Calculated properties

According to DFT-LDA, Ba1 Ga2 Mg4 Si1 [P4/mmm] has a formation energy of -0.29 eV per atom. According to HSE06 hybrid DFT, Cl6 Cu1 Na2 Sn1 [R3] has a formation energy of -1.24 eV per atom. According to DFT-LDA, Au2AgZn [P4/mmm] has a formation energy of -0.15 eV per atom. At the HSE06 hybrid DFT level, Mg4 S2 Se1 Te1 [P4mm] (remark: doubtful: it includes the strain energy of another functional's geometry) shows a formation energy of -1.32 eV per atom. According to PET-OMat-S (machine-learned potential), Ag2 Au1 [I4/mmm] has a formation energy of -0.05 eV per atom. At the MACE-MPA-0 (machine-learned potential) level, AuGaI4 [I-4] (remark: doubtful: it relaxed to a cell whose proportions differ from the given one's by over 8%) shows a formation energy of -0.50 eV per atom. According to DFT (PBEsol), SnSe2 [Fdd2] has a formation energy of -0.26 eV per atom. When SnSe2 (P-3m1) is measured, the formation enthalpy is -0.4308 eV/atom (298 K). According to WC, Ga4 S1 Se2 Te3 [Cm] has a formation energy of -0.39 eV per atom.